When B–N bond cleavage in B(NH2)(OH)–NHB(NH2)2 (cluster model of BN) by aqueous HF with H3O⁺ (3 more waters included explicitly, 1 mol dm⁻³ etchant with its components already associated, proceeds associatively) is calculated with ωB97M-V/SMD//B3LYP-D4 (remark: this method missed its lab check; no saddle was found, so a constrained structure stands in for it), the Gibbs energy ΔG of the B–N bond-breaking transition state TS3 at 25 °C referenced to infinitely separated reactants is -19.1 kJ mol⁻¹.
We ran r²SCAN-D4/SMD//B3LYP-D4 on H3O⁺-promoted hydrolysis in water of the Ge-O bond in GeF3-OSi(OH)3, a cluster model of germanium silicate (3 additional explicit H₂O, etchant at 1 mol L⁻¹, associative reaction path) (remark: this method missed its lab check; in ωB97M-V/SMD it lies below a neighboring minimum, so is no barrier from that side) and found that its G(TS3, H transfer) − G(isolated reactants) at 25 °C is -22.7 kJ mol⁻¹.
We ran r²SCAN-D4/SMD//B3LYP-D4 on Si–N bond cleavage by HF2⁻ at SiF2-NH in the SiF2NH(SiH2NH)3 ring (silicon nitride cluster model) in aqueous solution (3 additional explicit H₂O, etchant at 1 mol L⁻¹, associative reaction path) (remark: this method missed its lab check) and found that its G(TS3, Si-O forming) − G(separated reactants) at 25 °C is 19.6 kJ mol⁻¹, its G_rel of the 4th intermediate (adduct, 25 °C, separated reactants as reference) is 1.3 kJ mol⁻¹, its ΔG(separated reactants → TS4) at 25 °C (H transfer with Si–N bond breaking) is 11.7 kJ mol⁻¹ and its free energy of the product complex with respect to the isolated reactants at 25 °C is -69.7 kJ mol⁻¹.
When water-induced Si–O bond scission in aqueous Si(OH)F2-OSiH3 (a molecular model of SiO2) (microsolvated with 1 extra H2O, in neat H2O, associative (via adduct)) is calculated with LC-ωPBE-D3(BJ)/SMD//B3LYP-D4 (remark: this method missed its lab check; in ωB97M-V/SMD it lies below a neighboring minimum, so is no barrier from that side), the G(TS3, H transfer) − G(isolated reactants) at 25 °C is 53.3 kJ mol⁻¹ and the ΔG(TS4) vs. separated reactants (Si–O cleavage, 25 °C) is 42.7 kJ mol⁻¹.
When the aqueous cleavage of the Si-O bond of SiF3-OSi(OSiH3)3 (a cluster model of SiO2) by water (helped by H3PO4) (3 further explicit waters, etchant at 1 mol/L, associative path) is calculated with r²SCAN-D4/SMD//B3LYP-D4 (remark: this method missed its lab check; in ωB97M-V/SMD it lies below a neighboring minimum, so is no barrier from that side), the Gibbs energy ΔG of transition state 3 (involving 2 hydrogen transfers) at 25 °C referenced to the reactants at infinite separation is 13.9 kJ mol⁻¹.
We ran ωB97M-V/C-PCM//B3LYP-D4 on hydrolysis of Si(CH2SiH3)(OH)2–NHSiH3 (a cluster mimicking SiCN) at the Si–N bond promoted by NH3(aq) (3 additional explicit H₂O, etchant at 1 mol L⁻¹, associative reaction path) (remark: this method missed its lab check; in ωB97M-V/SMD it lies below a neighboring minimum, so is no barrier from that side) and found that its Gibbs energy ΔG of the Si–N bond-breaking transition state TS3 at 25 °C referenced to infinitely separated reactants is 41.6 kJ mol⁻¹.
We ran r²SCAN-D4/SMD//B3LYP-D4 on In–As bond cleavage in In(OH)2(H2O)-AsH2 (a cluster model of InAs) by HBr in aqueous solution (3 additional explicit water molecules, 1 M preassociated etchant, incoming ligand binds to the metal first) (remark: this method missed its lab check; in ωB97M-V/SMD it lies below a neighboring minimum, so is no barrier from that side; includes the metal's uptake of water; the metal may hold too few waters) and found that its Gibbs energy ΔG of the In–As bond-breaking transition state TS3 at 25 °C referenced to infinitely separated reactants is -22.2 kJ mol⁻¹.
We ran ωB97M-V/SMD//B3LYP-D4 on the aqueous cleavage of the Si-N bond of Si(NHSiH3)F2-NHSiH3 (a cluster model of silicon nitride) by HF2⁻ (3 further explicit waters, etchant at 1 mol/L, associative path) (remark: this method missed its lab check) and found that its G(TS3, Si-O forming) − G(separated reactants) at 25 °C is 21.7 kJ mol⁻¹, its G_rel of the 4th intermediate (adduct, 25 °C, separated reactants as reference) is 0.8 kJ mol⁻¹ and its ΔG(separated reactants → TS4) at 25 °C (H transfer with Si–N bond breaking) is 5.4 kJ mol⁻¹.